Calculated properties

Compound; Case; Functional; Remark; d(In–Te) for 4-fold coordinated In [Å]
α-In2Se3-type single layer of GaInSe2Te whose five atomic planes run Se, Ga, Te, In, Se from the bottom up; the polar form is the one with its fourfold metal below, uniform polarization reversal at fixed lattice, at the transition state; r2SCAN+rVV10; "not checked against measurements; rough, as the gap is nearly or fully closed"; 2.71